SiH4 adsorbed on Si-terminated Mo3Si(110) precovered with 3.0 CO per nm², 1.35 nm² cell by optB88-vdW//rev-vdW-DF2 (remark: the same calculation in rev-vdW-DF2 missed its lab check on clean surfaces) => adsorbate binding energy (negative = attractive) -1.25 eV, change in E_ads with respect to the pristine surface (positive = less strongly bound) 0.01 eV